Computed values

amorphous InGaZnO4, O atom (bonded to 2 In and 1 Ga; 3.45 Å from the defect) at interstitial H (charge -1; as a hydroxyl; nearest metals In at 2.6 Å, Zn at 2.6 Å, Ga at 2.7 Å, In at 2.7 Å and In at 2.7 Å) by r2SCAN meta-GGA (remark: not checked against measurements; a learned potential made the glass; metals trap two of the electrons, and in HSE06 such forms are almost never as stable as charge +1; without the cell's charged background, about 0.2 eV higher per unit of positive charge; with the core hole its sign may differ) -> initial-state O 1s binding-energy shift (relative to its element's mean in the defect-free film) -0.84 eV, initial-state O 1s binding-energy shift (relative to the same atom without the defect) -0.04 eV